sodium iodide (100) on top of strontium titanate (100) | r2SCAN+rVV10 with HSE06 band edges | ΔEv (NaI relative to SrTiO3) 1.74 eV | ΔEc (NaI relative to SrTiO3) 2.88 eV
diplatinum silicide–SiGe(110) interface | r2SCAN with HSE06 band edges | φBn 0.890 eV | φBp 0.144 eV
yttrium dihydride (110) on top of hexagonal gallium nitride (11-20), fit 3 | r2SCAN+rVV10 (remark: this method failed a lab check: work of separation) | W_sep 1.53 J/m²
Nb2CS2/monolayer WSSe (S side down) | r2SCAN+rVV10 | unrelaxed interfacial cleavage energy 0.360 J/m² | vertical distance between the monolayer and the surface 3.14 Å | contact work function 5.78 eV | change in vacuum level upon adsorption of the 2D material -0.966 eV